DFT results

Formula & Functional & Remark & ΔE‡ from the separately adsorbed reactants [eV] \\
\hline
the reaction CHCHCHC* + O* → CCHCHC* + OH* on Ru(0001) & optB88-vdW//rev-vdW-DF2 & the same calculation in rev-vdW-DF2 missed its lab check & 1.54 \\